{"compound": "ReTeSe", "space_group": "F-43m", "method": "r2SCAN+rVV10", "V/N [Å3/atom]": 22.3}
{"compound": "AlOF", "space_group": "P21/c", "method": "DFT (r2SCAN)", "V/N [Å3/atom]": 10.5}